Calculated properties

According to RPA@r²SCAN, Nb2Co5Rh [I4/mmm] has an excess enthalpy over a mechanical mixture of Pm-3m NbRh3 and Pm-3m NbCo3 of 22.41 meV atom⁻¹.

According to RPA@r²SCAN, Nb2CoRh5 [I4/mmm] has an excess enthalpy over a mechanical mixture of Pm-3m NbRh3 and Pm-3m NbCo3 of -1.527 meV atom⁻¹.